crystal & space group & theory & result \\
\hline
Hg$_2$BeTe$_3$ (mercury beryllium telluride) & No. 36 & r2SCAN & ρ$_{calc}$ 7.22 g/cm^3; E$_{hull}$ (compound itself excluded from the hull) 18 meV/atom; cohesive energy 2.19 eV per atom \\
MgZn$_3$Se$_4$ (magnesium zinc selenide) & No. 121 & r²SCAN+rVV10 & ρ$_{calc}$ 4.77 g/cm^3; E$_{hull}$ (compound itself excluded from the hull) 16 meV/atom; cohesive energy 3.17 eV per atom \\
NaLiTe & P4/nmm & r²SCAN+rVV10 & ρ$_{calc}$ 3.55 g/cm^3; E$_{hull}$ (compound itself excluded from the hull) -21 meV/atom; cohesive energy 2.91 eV per atom \\
AgAsF6 & R-3 & r²SCAN+rVV10 & ρ$_{calc}$ 4.64 g/cm^3; E$_{hull}$ (compound itself excluded from the hull) -109 meV/atom; cohesive energy 3.51 eV per atom \\
SbS2 & C2/m & optB86b-vdW & ρ$_{calc}$ 4.37 g/cm^3; E$_{hull}$ (compound itself excluded from the hull) 3 meV/atom \\
Y$_5$AsTe$_4$ & No. 139 & r²SCAN+rVV10 & ρ$_{calc}$ 6.09 g/cm^3; E$_{hull}$ (compound itself excluded from the hull) 35 meV/atom; cohesive energy 5.11 eV per atom; DOS(E$_F$) 0.40 per eV per atom \\
intermetallic La$_3$Sn$_4$ & No. 63 & PBEsol & ρ$_{calc}$ 7.05 g/cm^3; DOS(E$_F$) 0.46 per eV per atom \\
AuIn2PSe2 & I-4m2 & r²SCAN+rVV10 & ρ$_{calc}$ 6.39 g/cm^3; E$_{hull}$ (compound itself excluded from the hull) 144 meV/atom; cohesive energy 3.34 eV per atom; DOS(E$_F$) 0.01 per eV per atom \\